r2SCAN+rVV10 run on H2O2 adsorbed on F-terminated Si(100)-(2×1) with one F per dimer atom, adsorbed as the whole molecule, 0.85 per square nanometre (remark: at best metastable, as a reacted form is lower in r2SCAN+rVV10) finished: shortest nonbonded distance from adsorbate O to surface Si = 3.01 Å, largest change in O-O bond length on adsorption = -0.010 Å, largest change in O-H bond length on adsorption = 0.006 Å